DFT-r2SCAN gives Ni2NbHf [P-1] a calculated density of 10.78 g/cm³, an energy above the convex hull of competing phases of 49 meV per atom, a cohesive energy per atom of 5.85 eV per atom and a density of states at the Fermi energy of 0.76 per eV per atom.

DFT-r2SCAN gives Mg5P3I [Pmma] a calculated density of 2.47 g/cm³, an energy above the convex hull of competing phases of 112 meV per atom and a cohesive energy per atom of 3.00 eV per atom.

r2SCAN+rVV10 predicts that PbCd2As2 [P-3m1] has a calculated density of 7.74 g/cm³, an energy above the convex hull of competing phases of -29 meV per atom, a cohesive energy per atom of 2.54 eV per atom and a density of states at the Fermi energy of 0.01 per eV per atom.

r2SCAN+U predicts that MnTiO4 [I41md] has a calculated density of 4.68 g/cm³.